First-principles data

When the protonolysis reaction SiH2Cl2(g) + CH3CH2OH(g) → SiHCl2OCH2CH3(g) + H2(g) is calculated with ωB97X-D3(BJ), the ΔSr(T = 298 K, P = 1 bar) is -45.9 J/(mol K) and the ZPE contribution to the enthalpy of reaction is -17.3 kJ/mol.
When an O atom (bonded to 2 Hf at 1.95 to 2.06 Å with an angle of 107°; 2.0 Å from the defect's centre; 3.1 Å into the amorphous HfO2 from the SiO2/HfO2 interface nearest the channel's upper face) at an O vacancy (charge +2; 4.5 Å into the amorphous HfO2 from the SiO2/HfO2 interface nearest the channel's upper face) in a stack of HfO2/SiO2 on Si(001) is calculated with HSE06 ΔSCF (remark: atoms' shifts narrowly missed their lab check; one small model of the interface; includes a wider rearrangement of the stack; a final state kept from drawing electrons into an empty level; includes this model's interface dipole), the ΔEB(O 1s) relative to the average inside the defect-free amorphous SiO2 on the upper channel surface is -2.08 eV.
We ran HSE06 on Ni at the Al position in α-aluminium oxide (net spin 1 μB at charge 0 and 2 μB at charge -1) (remark: such values missed their lab check) and found that its E_rel (q = 0, from the q = -1 geometry) is 1.23 eV, its Huang–Rhys factor S for relaxation in charge state 0 from the geometry of charge state -1 is 17, its effective vibrational quantum ħΩ at charge 0 along the generalized coordinate Q between charge states 0 and -1 is 64 meV, its E_rel (q = -1, from the q = 0 geometry) is 1.38 eV, its Huang–Rhys factor S for relaxation in charge state -1 from the geometry of charge state 0 is 19 and its effective vibrational quantum ħΩ at charge -1 along the generalized coordinate Q between charge states 0 and -1 is 64 meV.
When the gas-phase protolysis MoF5 + (CH3)3CNH2 → Mo((CH3)3CNH)F4 + HF is calculated with r2SCAN-D4//ωB97X-D3(BJ) (remark: the same calculation in ωB97M-V missed its lab check on activation energies), the enthalpy barrier at 298 K with respect to the free reactants on the doublet potential energy surface is -21.9 kJ/mol.
We ran rev-vdW-DF2//r2SCAN+rVV10 on the reaction HCl(g) → HCl(surface, split or whole) on initially bare Si(100), with buckled dimers (p(2×2)), after adsorbing 6.8 HCl per nm² (1.18 nm² cell) (remark: r2SCAN+rVV10 missed its lab check on metals; a rebuilt layer, which a real surface needn't reach) and found that its coverage-averaged reaction energy, 5.1 nm⁻² → this coverage is -0.83 eV.
When the nitrogen-vacancy (NV) center (N_{C}–v_{C}) in carbon [Fd-3m] (charge -2, nearly C3v symmetry, atom: the defect's N, with 3 C as neighbours) is calculated with RPBE at r2SCAN's lattice, the Einstein wavenumber ν̃_E in the stiffest direction with the remaining atoms held fixed is 934 cm⁻¹.
We ran RPBE ΔSCF on r2SCAN+rVV10 geometries on a P atom (in C4H10O3P; bonded to 3 O and C) of reacted BuPO3H2 (split into C4H10O3P (on Mo) and H (on O)) on Mo(110), with half a layer of O in threefold hollows (2×1) (coverage 0.55 per nm²) (remark: not checked against measurements; other products may be lower) and found that its core-level P 2p3/2 binding-energy shift (relative to P bonded to 3 O and C in gaseous BuPO3H2, after adding the adsorbate-free surface's work function) is -0.68 eV.
When gaseous GeH2(SMe2) (name: (dimethyl sulfide)dihydridogermanium) is calculated with binary-encounter-Bethe (BEB) theory on G0W0 levels//ωB97X-D3(BJ) (remark: not checked against measurements), the total cross section for ionization by electron impact at 50 eV is 15.3 Å², the total cross section for ionization by electron impact at 70 eV is 15.4 Å², the total cross section for ionization by electron impact at 100 eV is 14.3 Å², the total cross section for ionization by electron impact at 200 eV is 10.7 Å², the total cross section for ionization by electron impact at 500 eV is 5.99 Å² and the total cross section for ionization by electron impact at 1000 eV is 3.56 Å².
When an N vacancy with added Cl near the interface of Si3N4 on the polar faces of Al0.25Ga0.75N (1.4 Å into the Al0.25Ga0.75N from interface 1, the metal face, (0001), of Al0.25Ga0.75N against Si3N4) is calculated with HSE06 (remark: one site in one model; shallow levels aren't counted), the charge state stable throughout the band gap of Al0.25Ga0.75N is 2 e.
We ran LDA on r2SCAN+rVV10 geometries on a freestanding (110)-oriented tetragonal ZrO2 (P42/nmc) thin film with a thickness of 6 cation layers (indexed on a 3.6 × 3.6 × 5.2 Å cell, with 2 × (O replaced by 2 F) on each face per 26 Å² cell) (remark: not checked against measurements; the bare film is only metastable; it may have no barrier to the lower form; only metastable) and found that its oxygen-to-fluorine substitution energy of the bare film per O replaced by 2 F (reactant HF, byproduct H2O, negative if favorable) is -2.918 eV.
When interstitial W in monoclinic HfO2 [P21/c] is calculated with HSE06, the dNN(W–O) at q = -1 is 2.11 Å and the dNN(W–O) at q = -2 is 2.12 Å.
We ran r²SCAN on gallia [R-3c] (corundum-type structure, in shear on (0001) along [-1100], other stresses relaxed) (remark: past the first instability in r2SCAN) and found that its normal strain εn across the shear plane at γ = 17.5% is 1.8 %, its normal strain εn across the shear plane at γ = 21% is 2.7 %, its normal strain εn across the shear plane at γ = 22.8% is 3.1 % and its normal strain εn across the shear plane at γ = 24.5% is 3.6 %.
When a Co atom (bonded to 3 C, and to 2 Si and 2 Ni of the surface) of intact adsorbed CoCp(CO)2 on clean NiSi(010) surface (indexed in Pnma with b as the shortest axis) (coverage 0.89 per nm²) is calculated with r2SCAN on r2SCAN+rVV10 geometries (remark: the thin slab distorts; the surface is metastable, as it has a lower form; partly dissociated, with a bond stretched by over 18%), the ground-state partial charge on Co from Bader analysis is 0.04 e, the Bader charge of Co with the core hole (hole charge included) is 0.03 e and the Bader electrons gained by the adsorbate upon core-hole creation (overestimates the charge transfer) is 0.83.
We ran HSE06 + transition-state theory with r2SCAN prefactors on interstitial H in amorphous In-Ga-Zn oxide (In:Ga:Zn = 1:1:2) (162-atom sample no. 6) (remark: a learned potential made the glass; the activation energy is too high, to judge by measurements) and found that its effective activation energy of defect diffusion, charge state +1, 100 to 400 °C is 1.13 eV and its log10 of the Arrhenius prefactor of the diffusivity in cm²/s for charge +1 between 100 and 400 °C is -1.7.
When a C atom (in C3H9Si; bonded to 3 H and Si; C-Si 1.87 Å; one of 2 alike) of reacted SiMe3Cl (split into C3H9Si (on O) and Cl (on Y)) on bixbyite-phase Y2O3(111) after hydroxylation, with 3.1 OH/nm² in bridging positions (coverage 0.52 per nm²) is calculated with HSE06 ΔSCF on r2SCAN+rVV10 geometries (remark: its lab check passed, but had no case like this; other products may be lower), the EB(C 1s) (adsorbate-free surface E_vac = 0, calibrated to one experimental line) is 288.23 eV.
We ran HSE06 on a missing O atom in ceria (cerium(IV) oxide) (net spin 1 μB at charge +1 and 2 μB at charge 0) and found that its mass-weighted structural difference ΔQ = (Σ mi ΔR_i²)^½ between charge states +1 and 0 is 1.31 amu^½ Å and its largest atomic displacement between the +1 and 0 charge states is 0.11 Å.